Compound, Symmetry, System, Functional, Cell volume per atom [Å³/atom]
PbS2Sb, P63/mmc, -, DFT (r2SCAN), 27
Hf2S5SeTa, P3m1, +2% uniaxial strain along [1-100], PBE+D3(BJ), 21
MnAu, Pm-3m, -, DFT (PBEsol), 15
N4Sn3, I-43d, -, DFT (PBEsol), 15